Calculated properties

LiAgAl2Se4 (I-4) was studied in DFT-PBEsol, where its electron effective mass equals 0.18 m₀.
Within PBEsol+D3(BJ), a 2D slab of GeSbSe (C2/m) (1 monolayer) is found to have an ionisation energy of 4.57 eV.
Ca3Mg4 (P63/m) was studied in MEAM (force field), where its volume equals 29.8 A^3/atom.
Rhenium at the molybdenum position in NbMo2Pt (P42/mmc) (1 of 16 replaced) was studied in DFT-HSE06, where its electronic DOS in a window of about ±0.4 eV centered on the Fermi energy equals 0.832 states/eV per atom.
Silver at the magnesium position (site 1 of 2) in MgCdTe2 (R3m) (1 of 8 replaced) was studied in DFT-r2SCAN, where its cell length a equals 4.590 Å, its unit-cell edge length c equals 45.24 Å, its ⟨d⟩ from the doped site to its 4 NNs equals 2.804 Å and its relative change in volume per atom equals -0.397 %.
The (100) surface of Y5PdTe4 (I4/m) (9.5 Å film) was studied in DFT-PBEsol (remark: doubtful), where its electronic DOS in a window of about ±0.2 eV centered on the Fermi energy equals 0.757 states/eV per atom.
Hf2Ti2P5 (C2/m) was studied in rVV10, where its electronic DOS in a window of about ±0.4 eV centered on the Fermi energy equals 0.404 states/eV per atom.
A neutral tantalum monovacancy (6-fold site) in Ta3InB2 (P63/mmc) (36-site supercell, all Δμ = 0 relative to the elemental phases) was studied in MS-B86bl (remark: doubtful: it includes the strain energy of another functional's geometry), where its defect formation energy equals 7.70 eV.
A substitutional zinc atom in 2H-Au (1 of 36 replaced) was studied in DFT-HSE06 (remark: doubtful: it includes the strain energy of another functional's geometry), where its substitution energy equals -0.78 eV.
Within HISS, zinc at the gallium position in a sheet of In3GaSe3S (1 of 4 replaced) (remark: doubtful) is found to have an electron affinity χ of 5.52 eV.
Within DFT-PBEsol, MnFe3Ni (R3m) (remark: doubtful) is found to have a volume of 10.2 A^3/atom.
Br substituting for O in rutile VO2 (P42/mnm) (1 in 16) was studied in DFT-r2SCAN (remark: doubtful: the cells may differ in a second way, such as a distortion that only some of them made, so their differences needn't come from the stated change), where its electronic DOS in a window of about ±0.4 eV centered on the Fermi energy equals 0.213 states/eV per atom.
The (001) surface plane of BaSrGe3 (Cmcm) (6.3 Å thick film) was studied in DFT-r2SCAN, where its E_surf equals 0.58 J/m2.
The (11-20) surface plane of BaInGe (P3m1) (9.1 Å thick film) was studied in DFT-r2SCAN, where its E_vac − E_F equals 3.51 eV.
Within PET-OMat-S (machine-learned potential), a neutral Pd-on-Br antisite in K5PdO2Br (P4/mmm) (36-atom cell, from the pure elements) is found to have a defect formation energy of 4.00 eV.
Within PET-MAD-S 1.6 (machine-learned potential), Mo3PtSe2S2Te4 (Cm) is found to have an isotropic aggregate V_S of 2.063 km s⁻¹ and a Debye temperature from elastic constants of 241.7 K.